We ran DFT (r2SCAN) on the point defect Zn_Ga in ordered Al0.5Ga0.5N (P3m1) (1 in 9) (remark: doubtful: the moment doesn't fit the electron count, so bands are partly filled on this k-mesh) and found that its total spin moment per cell is 0.851 Bohr magnetons and its maximum local spin moment is 0.123 Bohr magnetons.
We ran DFT (PBE) on the neutral point defect Va_Mg (site 2 of 3) in ordered Mg0.375Cd0.125Zn0.5O (Pm) (32-atom cell) and found that its total spin moment per cell is 2 Bohr magnetons and its maximum local spin moment is 0.255 Bohr magnetons.
We ran DFT (PBE) on a neutral N vacancy in AlN (F-43m) (54-atom cell) and found that its total spin moment per cell is 0.948 Bohr magnetons and its maximum local spin moment is 0.011 Bohr magnetons.
We ran DFT (PBE) on the point defect F_O (next to 1 Ga) in ordered ScIn0.5Ga0.5O3 (Cm) (1 in 18) and found that its total spin moment per cell is 0.944 Bohr magnetons and its maximum local spin moment is 0.153 Bohr magnetons.
When a neutral N vacancy (site 2 of 2) in β-Si3N4 (P63/m) (42-atom cell) is calculated with DFT (LDA) (remark: doubtful: the moment doesn't fit the electron count, so bands are partly filled on this k-mesh), the total spin moment per cell is 0.555 Bohr magnetons and the maximum local spin moment is 0.183 Bohr magnetons.
We ran DFT (PBE) on Ga substituting for Ti in Mg2TiGeO6 (R3) (1 in 4) and found that its total spin moment per cell is 0.998 Bohr magnetons and its maximum local spin moment is 0.060 Bohr magnetons.
When the point defect P_O (next to 1 Si) in hafnium(IV) silicate (HfSiO4) (Cmmm) (25% P) is calculated with DFT (PBE), the total spin moment per cell is 0.925 Bohr magnetons and the maximum local spin moment is 0.361 Bohr magnetons.
We ran PBE+D3(BJ) on the neutral point defect H_i in AlBNP (P3m1) (36-atom cell) (remark: doubtful: the moment doesn't fit the electron count, so bands are partly filled on this k-mesh) and found that its total spin moment per cell is 0.556 Bohr magnetons and its maximum local spin moment is 0.031 Bohr magnetons.
When the point defect N_O in copper indium oxide (CuInO2) (P63/mmc) (6.25% N) is calculated with DFT (PBEsol) (remark: doubtful), the total spin moment per cell is 0.999 Bohr magnetons.
We ran DFT (PBEsol) on the point defect Bi_Sn in ordered Sn0.5Ge0.5O2 (I-4m2) (1 in 5) (remark: doubtful: the moment doesn't fit the electron count, so bands are partly filled on this k-mesh) and found that its total spin moment per cell is 0.545 Bohr magnetons and its maximum local spin moment is 0.112 Bohr magnetons.
When the neutral point defect Va_F in potassium germanium fluoride (K2GeF6) (P-3) (27-atom cell) is calculated with DFT (r2SCAN), the total spin moment per cell is 1 Bohr magnetons and the maximum local spin moment is 0.344 Bohr magnetons.
When the point defect La_Ba in BaSrNiWO6 (F-43m) (1 in 4) is calculated with DFT (r2SCAN), the total spin moment per cell is 7 Bohr magnetons and the maximum local spin moment is 1.628 Bohr magnetons.
When Ge4CoSi11 (Cm) (close pair) is calculated with DFT (PBEsol) (remark: doubtful: the moment doesn't fit the electron count, so bands are partly filled on this k-mesh), the total spin moment per cell is 1.474 Bohr magnetons and the maximum local spin moment is 0.630 Bohr magnetons.
When the neutral point defect S_i in copper chromium disulfide (CuCrS2) (R3m) (28-atom cell) is calculated with DFT (r2SCAN), the total spin moment per cell is 21 Bohr magnetons and the maximum local spin moment is 2.760 Bohr magnetons.
We ran DFT (r2SCAN) on the neutral point defect Va_K in perovskite potassium trifluoromagnesate (40-atom cell) and found that its total spin moment per cell is 0.990 Bohr magnetons and its maximum local spin moment is 0.042 Bohr magnetons.
When Li substituting for Mg in ilmenite-type MgSnO3 (R-3) (1 in 8) is calculated with PBE+D3(BJ), the total spin moment per cell is 0.990 Bohr magnetons and the maximum local spin moment is 0.110 Bohr magnetons.